First-principles data

We ran unimolecular rate theory on PBE0-D3(BJ) on gaseous AlH(CH3)F (10 Pa mixed with 100 Pa of N$_{2}$) (remark: the same calculation in ωB97M-V missed its lab check on main-group rates) and found that its log10 of an upper bound on the summed rates of all one-step unimolecular decomposition channels in s⁻¹ at 100 °C is -29.5, its log10 of an upper bound on the summed rates of all one-step unimolecular decomposition channels in s⁻¹ at 200 °C is -19.8, its log10 of an upper bound on the summed rates of all one-step unimolecular decomposition channels in s⁻¹ at 300 °C is -13.5, its log10 of an upper bound on the summed rates of all one-step unimolecular decomposition channels in s⁻¹ at 400 °C is -9.2 and its lower bound on the temperature at which the total one-step unimolecular decomposition rate reaches 0.01 s⁻¹ is 700 °C. We ran unimolecular rate theory on ωB97M-V//PBE0-D3(BJ) on gaseous CH3C(CH3)O (10 Pa mixed with 100 Pa of N$_{2}$) (remark: this method missed its lab check on main-group rates; faster routes may be missing) and found that its log10 of an upper bound on the summed rates of all one-step unimolecular decomposition channels in s⁻¹ at 100 °C is -30.7, its log10 of an upper bound on the summed rates of all one-step unimolecular decomposition channels in s⁻¹ at 200 °C is -20.2, its log10 of an upper bound on the summed rates of all one-step unimolecular decomposition channels in s⁻¹ at 300 °C is -13.4, its log10 of an upper bound on the summed rates of all one-step unimolecular decomposition channels in s⁻¹ at 400 °C is -8.7 and its lower bound on the temperature at which the total one-step unimolecular decomposition rate reaches 0.01 s⁻¹ is 645 °C. We ran unimolecular rate theory on ωB97M-V//PBE0-D3(BJ) on gaseous IrCl(CO)3 (10 Pa mixed with 100 Pa of N$_{2}$) (remark: this method missed its lab check on main-group rates) and found that its log10 of an upper bound on the summed rates of all one-step unimolecular decomposition channels in s⁻¹ at 100 °C is -2.8, its log10 of an upper bound on the summed rates of all one-step unimolecular decomposition channels in s⁻¹ at 200 °C is 0.7, its log10 of an upper bound on the summed rates of all one-step unimolecular decomposition channels in s⁻¹ at 300 °C is 2.7, its log10 of an upper bound on the summed rates of all one-step unimolecular decomposition channels in s⁻¹ at 400 °C is 3.9 and its lower bound on the temperature at which the total one-step unimolecular decomposition rate reaches 0.01 s⁻¹ is 115 °C. When gaseous CH3CH(OH)CH2NCH2 (10 Pa in 100 Pa of N2) is calculated with unimolecular rate theory on ωB97M(2)//PBE0-D3(BJ) (remark: the same calculation in ωB97M-V missed its lab check on main-group rates; faster routes may be missing), the log10 of an upper bound on the summed rates of all one-step unimolecular decomposition channels in s⁻¹ at 100 °C is -23.7, the log10 of an upper bound on the summed rates of all one-step unimolecular decomposition channels in s⁻¹ at 200 °C is -15.3, the log10 of an upper bound on the summed rates of all one-step unimolecular decomposition channels in s⁻¹ at 300 °C is -9.1, the log10 of an upper bound on the summed rates of all one-step unimolecular decomposition channels in s⁻¹ at 400 °C is -4.7 and the lower bound on the temperature at which the total one-step unimolecular decomposition rate reaches 0.01 s⁻¹ is 485 °C. We ran unimolecular rate theory on ωB97M(2)//PBE0-D3(BJ) on gaseous CH3CH(CH3)NCHCH3 (10 Pa mixed with 100 Pa of N$_{2}$) (remark: the same calculation in ωB97M-V missed its lab check on main-group rates; faster routes may be missing) and found that its log10 of an upper bound on the summed rates of all one-step unimolecular decomposition channels in s⁻¹ at 100 °C is -24.5, its log10 of an upper bound on the summed rates of all one-step unimolecular decomposition channels in s⁻¹ at 200 °C is -15.0, its log10 of an upper bound on the summed rates of all one-step unimolecular decomposition channels in s⁻¹ at 300 °C is -8.8, its log10 of an upper bound on the summed rates of all one-step unimolecular decomposition channels in s⁻¹ at 400 °C is -4.5 and its lower bound on the temperature at which the total one-step unimolecular decomposition rate reaches 0.01 s⁻¹ is 475 °C. When gaseous RuCl4 (10 Pa mixed with 100 Pa of N$_{2}$) is calculated with unimolecular rate theory on ωB97M-V//PBE0-D3(BJ) (remark: this method missed its lab check on main-group rates; the fastest channel needs a change of spin, so may be far slower; a ground state's spin is unsure), the log10 of an upper bound on the summed rates of all one-step unimolecular decomposition channels in s⁻¹ at 100 °C is -16.5, the log10 of an upper bound on the summed rates of all one-step unimolecular decomposition channels in s⁻¹ at 200 °C is -10.2, the log10 of an upper bound on the summed rates of all one-step unimolecular decomposition channels in s⁻¹ at 300 °C is -6.2, the log10 of an upper bound on the summed rates of all one-step unimolecular decomposition channels in s⁻¹ at 400 °C is -3.5 and the lower bound on the temperature at which the total one-step unimolecular decomposition rate reaches 0.01 s⁻¹ is 475 °C. We ran unimolecular rate theory on PBE0-D3(BJ) on gaseous MoOF3 (10 Pa in 100 Pa of N2) (remark: the same calculation in ωB97M-V missed its lab check on main-group rates) and found that its log10 of an upper bound on the summed rates of all one-step unimolecular decomposition channels in s⁻¹ at 100 °C is -45.5, its log10 of an upper bound on the summed rates of all one-step unimolecular decomposition channels in s⁻¹ at 200 °C is -32.5, its log10 of an upper bound on the summed rates of all one-step unimolecular decomposition channels in s⁻¹ at 300 °C is -24.1 and its log10 of an upper bound on the summed rates of all one-step unimolecular decomposition channels in s⁻¹ at 400 °C is -18.3. We ran unimolecular rate theory on PBE0-D3(BJ) on gaseous Co(EtCp)2 (10 Pa mixed with 100 Pa of N$_{2}$) (remark: the same calculation in ωB97M-V missed its lab check on main-group rates; a ground state's spin is unsure) and found that its log10 of an upper bound on the summed rates of all one-step unimolecular decomposition channels in s⁻¹ at 100 °C is -20.3, its log10 of an upper bound on the summed rates of all one-step unimolecular decomposition channels in s⁻¹ at 200 °C is -12.2, its log10 of an upper bound on the summed rates of all one-step unimolecular decomposition channels in s⁻¹ at 300 °C is -7.0, its log10 of an upper bound on the summed rates of all one-step unimolecular decomposition channels in s⁻¹ at 400 °C is -3.3 and its lower bound on the temperature at which the total one-step unimolecular decomposition rate reaches 0.01 s⁻¹ is 445 °C. We ran unimolecular rate theory on ωB97M(2)//PBE0-D3(BJ) on gaseous CHCNH2 (10 Pa mixed with 100 Pa of N$_{2}$) (remark: the same calculation in ωB97M-V missed its lab check on main-group rates; faster routes may be missing) and found that its log10 of an upper bound on the summed rates of all one-step unimolecular decomposition channels in s⁻¹ at 100 °C is -35.1, its log10 of an upper bound on the summed rates of all one-step unimolecular decomposition channels in s⁻¹ at 200 °C is -24.6, its log10 of an upper bound on the summed rates of all one-step unimolecular decomposition channels in s⁻¹ at 300 °C is -17.9 and its log10 of an upper bound on the summed rates of all one-step unimolecular decomposition channels in s⁻¹ at 400 °C is -13.2. We ran unimolecular rate theory on r²SCAN-D4//PBE0-D3(BJ) on gaseous CH3 (10 Pa mixed with 100 Pa of N$_{2}$) (remark: the same calculation in ωB97M-V missed its lab check on main-group rates) and found that its log10 of an upper bound on the summed rates of all one-step unimolecular decomposition channels in s⁻¹ at 100 °C is -51.6, its log10 of an upper bound on the summed rates of all one-step unimolecular decomposition channels in s⁻¹ at 200 °C is -38.3, its log10 of an upper bound on the summed rates of all one-step unimolecular decomposition channels in s⁻¹ at 300 °C is -29.7 and its log10 of an upper bound on the summed rates of all one-step unimolecular decomposition channels in s⁻¹ at 400 °C is -23.7. We ran unimolecular rate theory on PBE0-D3(BJ) on gaseous Co(CO)4 (10 Pa mixed with 100 Pa of N$_{2}$) (remark: the same calculation in ωB97M-V missed its lab check on main-group rates) and found that its log10 of an upper bound on the summed rates of all one-step unimolecular decomposition channels in s⁻¹ at 100 °C is 3.0, its log10 of an upper bound on the summed rates of all one-step unimolecular decomposition channels in s⁻¹ at 200 °C is 2.6, its log10 of an upper bound on the summed rates of all one-step unimolecular decomposition channels in s⁻¹ at 300 °C is 4.2 and its log10 of an upper bound on the summed rates of all one-step unimolecular decomposition channels in s⁻¹ at 400 °C is 5.1. When gaseous WF4 (10 Pa mixed with 100 Pa of N$_{2}$) is calculated with unimolecular rate theory on PBE0-D3(BJ) (remark: the same calculation in ωB97M-V missed its lab check on main-group rates; the fastest channel needs a change of spin, so may be far slower), the log10 of an upper bound on the summed rates of all one-step unimolecular decomposition channels in s⁻¹ at 100 °C is -51.3, the log10 of an upper bound on the summed rates of all one-step unimolecular decomposition channels in s⁻¹ at 200 °C is -37.0, the log10 of an upper bound on the summed rates of all one-step unimolecular decomposition channels in s⁻¹ at 300 °C is -27.9 and the log10 of an upper bound on the summed rates of all one-step unimolecular decomposition channels in s⁻¹ at 400 °C is -21.6.